Computed values

When tetragonal AlZn$_2$SrSi (I4mm) is calculated with OFR2, the density of states N(E) averaged over approximately E$_F$ ± 0.4 eV is 0.242 states/eV per atom.